First-principles data

Calculations on Pt(MeCp)Me3 adsorbed on hydroxylated monoclinic HfO2(001), with 7.6 bridging OH per nm² (molecular adsorption, coverage 0.95 nm⁻²) with ωB97M-V//r2SCAN+rVV10 (remark: not checked against measurements) yield an adsorption energy (negative if bound) of -0.94 eV. Calculations on a C atom (bonded to H and 2 C, and to 2 W of the surface) of intact adsorbed tricarbonyl(1,3-cyclohexadiene)ruthenium on clean (110) surface of tungsten (coverage = 0.88/nm2) with RPBE ΔSCF on r2SCAN+rVV10 geometries (remark: its lab check passed, but had no case like this; partly dissociated, with a bond stretched by over 18%) yield an EB(C 1s) (EF = 0, calibrated to one experimental line) of 284.48 eV.